crystal; symmetry; system; functional; calculated electronic band gap [eV]
In2GaP2Sb; Cm; (010) surface, 6.3 Å film; optB88-vdW; 0.4
(11-20) trigonal BaMgZn2Ga2 surface; #164; 6.6 Å thick; HSE06; 0.0
monoclinic NbMo2Se4Te2; #8; sheet, 2L; HSE06+D3(BJ); 0.0
monoclinic Sn5S6; #12; -; HSE06; 0.7
(11-20) hexagonal IrCo2Ni surface; #187; 7.8 Å thick; HSE06; 0.0
(100) orthorhombic Mg3Y2Co2 surface; #65; 7.4 Å thick; HISS; 0.0
tetragonal NaCuC2; #123; -; HISS; 2.6
(001) alpha-LiAlSi2O6 surface; -; 9.8 Å thick; HISS; 6.0
(110) tetragonal Al2AsBi surface; #122; 8.5 Å thick; LDA; 0.8
(11-20) rhombohedral Hf2Ta2C3 surface; #160; 8.0 Å thick; PBEsol; 0.0
(110) monoclinic AgGaOS surface; #14; 9.2 Å thick; vdW-DF2; 1.5
(100) orthorhombic ordered Cd0.2Hg0.8S0.4Se0.6 surface; #44; 4.3 Å thick; HSE06; 2.0